compound; space group; system; method; remark; result
Rb₂RhF₆; P3̄m1, #164; neutral vacancy on the rubidium sublattice, 27-atom cell; DFT-HSE06; -; "computed max. energy gap near E_F 2.217 eV; computed ε(lowest unoccupied) − ε(highest occupied) 0.000 eV; net spin magnetic moment per cell 4 Bohr magnetons; largest atomic spin magnetic moment 0.846 Bohr magnetons"
La₆AlCrO₂; Fm3̄m, #225; -; DFT (LDA); doubtful: it includes the strain energy of another functional's geometry; excess enthalpy over a mechanical mixture of Pm3̄m La₃AlO and Pm3̄m La₃CrO 15.48 meV per atom
Pd₇GaAs₂; I4/mmm, #139; (100) face, 7.9 Å film; r2SCAN+SOC; doubtful: it includes the strain energy of another functional's geometry; E_surf 1.08 J m-2
Ag4Cd2Sn2Te7Se; Cm; far pair; DFT (LDA); doubtful: it includes the strain energy of another functional's geometry; E_int of the pair (< 0 for attraction) -0.005 eV
Sc₅ZrP₆; C2/m, #12; (010) face, 11.1 Å film; BEEF-vdW; -; density of states within about 0.2 eV of the Fermi energy 0.251 states/eV per atom
Pb₅HgTe₆; C2/m, #12; (010) face, 20.3 Å film; DFT-r2SCAN; -; computed E_g (direct) 0.504 eV
LaYSc₆; P6̄m2, #187; neutral yttrium interstitial, 24-atom cell, from the pure elements; DFT-r2SCAN; -; E_form 1.32 eV
ordered Hf₀.₆Ti₀.₄C; C2/m, #12; niobium incorporated on the titanium sublattice, 1 in 6; DFT-PBEsol; -; density of states within about 0.4 eV of the Fermi energy 0.172 states/eV per atom
BaAu₃Ge; C2/m, #12; zinc incorporated on the gold sublattice (4-fold site), 1 in 18; DFT-PBEsol; -; energy of substitution 0.25 eV
Cu5In; P-62m; (10-10) surface, 15.9 Å film; DFT-r2SCAN; -; E_surf 1.61 J m-2
Zn₂PBr; I4̄2d, #122; neutral bromine-on-phosphorus antisite, 32-atom cell; DFT-HSE06; -; "computed max. energy gap near E_F 2.405 eV; computed ε(lowest unoccupied) − ε(highest occupied) 0.000 eV"
HfZrNb2Si2; I4mm; -; r2SCAN+SOC; doubtful: it includes the strain energy of another functional's geometry; heat of formation -0.78 eV atom⁻¹